PBEsol on HSE06 geometries run on c-Si, H–Au defect pair (H(i)–Au(Si)), charge +1, spin 1/2, about C1 symmetry, nucleus: Si with 4 Si at 2.35 to 2.36 Å, 3.78 Å from the atom with the most spin (remark: the isotropic part lacks core polarization) finished: ²⁹Si isotropic hyperfine coupling constant = -12.6 MHz, ²⁹Si anisotropic HFCC A_aniso (A∥ = A_iso + 2A_aniso) = -3.88 MHz